DFT results

Within r2SCAN+rVV10, the (11-20) surface of NiCo2Ge2 [P-6m2] (3.9 Å film) (remark: not the ground state; doubtful) is found to have a near-EF spin polarization of -4.91 %.